First-principles data

crystal & space group & functional & result \\
\hline
NaAgO2 & Cmcm & r2SCAN+rVV10 & ρ 4.86 g/cm3; energy above the convex hull of competing phases 86 meV/atom; atomisation energy per atom 3.26 eV atom⁻¹ \\
hexagonal Sm₂ReOs₃ & No. 194 & PBE & bulk modulus 200 GPa \\